* amorphous Si₃N₄ film surface (4.3 NH₂/nm² and 4.3 NH/nm²) against amorphous SiO₂ film surface (4.1 OH/nm²), initial uptake of tricarbonyl(trimethylenemethane)ruthenium after the inhibitor butanal (100 Pa; a full layer wherever it stays), p_precursor = 10 Pa: transition-state theory on optB88-vdW//r²SCAN+rVV10 (no better than guessing on published processes) (remark: r2SCAN+rVV10 missed its lab check on sticking probabilities; first steps on ideal surfaces, not a film's selectivity; one patch of a glass that a learned potential made; the limits are for a further step that takes 1 s or no time; the reference surface relaxed to a lower form; the slab has a lower form; this approach missed its lab check on selectivity) lower bound on log₁₀(r_Si₃N₄/r_SiO₂) at 150 °C -7.1, lower bound on log₁₀(r_Si₃N₄/r_SiO₂) at 250 °C -7.1, lower bound on log₁₀(r_Si₃N₄/r_SiO₂) at 350 °C -5.7, upper limit of the base-10 logarithm of the uptake rate on Si₃N₄ relative to SiO₂ at 150 °C -2.3, upper limit of the base-10 logarithm of the uptake rate on Si₃N₄ relative to SiO₂ at 250 °C 0.5, upper limit of the base-10 logarithm of the uptake rate on Si₃N₄ relative to SiO₂ at 350 °C 2.6